First-principles data

With LDA, we obtain for wurtzite GaN co-doped with Mg (8.33% of cation sites) and Sn (8.33% of cation sites) (σ = 0, Ga40Mg4Sn4N48 SQS (one configuration), homogeneous P reversal, wurtzite → h-BN-like → inverted wurtzite) (remark: the same calculation in r2SCAN+rVV10 missed its lab check; real films switch at far lower fields) an intrinsic coercive field from the path's steepest slope (forward) of 35.7 MV/cm and an intrinsic coercive field from the path's steepest slope (backward) of 34.5 MV/cm. Calculations on polar orthorhombic (Pca21) ZrO2 with uncompensated vacancies on 3.12% of the O sites ((111) film at +2% biaxial strain, Zr32O62 cell, uniform polarization reversal through the tetragonal structure) with LDA (remark: the same calculation in r2SCAN+rVV10 missed its lab check; real films switch at far lower fields) yield an intrinsic coercive field from the path's steepest slope (forward) of 9.5 MV/cm and an intrinsic coercive field from the path's steepest slope (backward) of 9.0 MV/cm. With r2SCAN+rVV10, we obtain for wz-ZnO with Zr and compensating vacancies on 2.08% and 2.08% of the cation lattice sites, respectively (σ = 0, Zn46ZrO48 SQS (one configuration), homogeneous P reversal, wurtzite → h-BN-like → inverted wurtzite) (remark: this method missed its lab check; real films switch at far lower fields) an intrinsic coercive field from the path's steepest slope (forward) of 13.8 MV/cm and an intrinsic coercive field from the path's steepest slope (backward) of 14.3 MV/cm. With r2SCAN, we obtain for polar orthorhombic (Pca21) ZrO2 with Er on 6.25% of the cation sites and compensating vacancies on 1.56% of the O sites ((001) film, +2% biaxial strain, Zr30Er2O63 SQS cell, homogeneous polarization switching via Pbcm with O crossing the cation planes) (remark: the same calculation in r2SCAN+rVV10 missed its lab check; real films switch at far lower fields) an intrinsic coercive field from the path's steepest slope (forward) of 15.8 MV/cm and an intrinsic coercive field from the path's steepest slope (backward) of 15.1 MV/cm.